[LAK on r2SCAN geometries] low-density amorphous InGaZnO₄ (4.75 g/cm³), O atom (neighbours Zn at 1.90 Å (which has 3 O), Zn at 1.96 Å (4 O), In at 2.06 Å (3 O); 4.19 Å from the defect) at an O vacancy holding one H (charge 0; as H on metal; the missing O was bonded to 2 In and 1 Zn; nearest metals Zn at 1.7 Å, In at 2.3 Å, In at 2.4 Å, Ga at 3.2 Å and Ga at 3.7 Å) (remark: a learned potential made the glass; this form is never the stable one in HSE06): site-projected s spin magnetisation (PAW sphere) = 0.009 electrons, l = 1 projected spin population in the atom's PAW augmentation sphere = 0.094 electrons